Computed values

- Li3Hg2In3Se8 (P-4): r²SCAN volumetric mass density 5.357 g/cc, average nearest-neighbour interatomic distance 2.577 angstrom, cell length a 6.047 angstrom, c-axis lattice parameter 11.85 angstrom, average distance from the Li site to its 4 nearest neighbors 2.555 angstrom
- Rh$_{3}$Co$_{4}$Pt (Pmm2): SevenNet-0 (machine-learned potential) ΔH$_{f}$ 0.02 eV per atom
- PbZnS$_{2}$O$_{8}$ (P$\bar{3}$): PBEsol ΔH$_{f}$ -1.53 eV per atom
- ScCd$_{2}$Zn (Fm$\bar{3}$m), on the lattice of ScAu2Zn: PBEsol bulk modulus B$_{0}$ 123 GPa
- BaYMn4P4 (P4/mmm): HSE06 density of states within about 0.2 eV of the Fermi energy 0.239 states/eV per atom, spin polarization near the Fermi level -14.81 %, maximum site-projected spin moment 4.212 μB
- Cr$_{2}$Ru$_{3}$Rh$_{3}$Cd$_{4}$ (Pmmm): PBEsol volume per atom 14.9 Å³ per atom
- CoPtPd$_{2}$ (I$\bar{4}$m2): r²SCAN volume per atom 14.2 Å³ per atom
- La$_{2}$YSbP (Pmc2$_{1}$): PBEsol volume per atom 27.4 Å³ per atom